Computed values

Within LDA, Nb3Au [Pm-3n] (+3% biaxial strain in the (111) plane, other dimensions held) is found to have a density of states within about 0.2 eV of the Fermi energy of 1.471 states/eV per atom, a strain energy Es of 40.29 meV atom⁻¹ and a ⟨σ∥⟩ (tension positive) of 11.73 GPa.

Within rev-vdW-DF2, tetragonal Sc3RuAg2 [P4/mmm] (ε_[001] = -1%, uniaxial) is found to have a density of states within about 0.2 eV of the Fermi energy of 0.673 states/eV per atom, a strain energy Es of 0.498 meV atom⁻¹ and an axial stress under uniaxial loading (tensile positive) of -0.870 GPa.

Within AM05, trigonal Al3Ru2 [P-3m1] (at the lattice parameters of Al3Ni2) is found to have a density of states within about 0.2 eV of the Fermi energy of 0.272 states/eV per atom.

orthorhombic Ni6BiSb [Cmmm] was studied in HSE06 (remark: doubtful: it relaxed to a cell whose proportions differ from the given one's by over 8%), where its density of states within about 0.2 eV of the Fermi energy equals 0.455 states/eV per atom.

Within PBEsol, hexagonal HfZr2 [P6/mmm] ((0001) plane strained biaxially by -0.5%) is found to have a density of states within about 0.2 eV of the Fermi energy of 0.761 states/eV per atom, a mean Fermi speed of 3.883 10⁵ m/s, a strain energy Es of 0.816 meV atom⁻¹ and a ⟨σ∥⟩ (tension positive) of -1.233 GPa.

VMoNbS6 [Cm] (+2% biaxial strain in the (001) plane) was studied in r2SCAN+D3(BJ), where its density of states within about 0.2 eV of the Fermi energy equals 0.421 states/eV per atom, its strain energy Es equals 11.47 meV atom⁻¹ and its ⟨σ∥⟩ (tension positive) equals 4.808 GPa.

Within HSE06, cubic ZrCoNiZn [F-43m] (uniaxial strain ∥ [111]: +1%, transverse dimensions constant) is found to have a density of states within about 0.2 eV of the Fermi energy of 0.663 states/eV per atom, a mean Fermi speed of 3.939 10⁵ m/s, a strain energy Es of 1.140 meV atom⁻¹ and an axial stress under uniaxial loading (tensile positive) of 2.583 GPa.

orthorhombic Sr2Ru2NiIrAs4 [C222] ((010) plane strained biaxially by -1.2%) was studied in PBEsol, where its density of states within about 0.2 eV of the Fermi energy equals 0.539 states/eV per atom, its strain energy Es equals 2.514 meV atom⁻¹ and its ⟨σ∥⟩ (tension positive) equals -1.820 GPa.